Simulation summary

Compound, Case, Method, Remark, ⁶⁷Zn quadrupolar coupling constant C_Q [MHz]
a-InGaZnO4 cooled at a rate of 270 × 10¹² K/s, "Zn atom (bonded to 4 O at 1.92 to 2.06 Å), defect-free, melt-quenched sample 1", LAK on r²SCAN geometries, such values missed their lab check; a learned potential made the glass, 18.2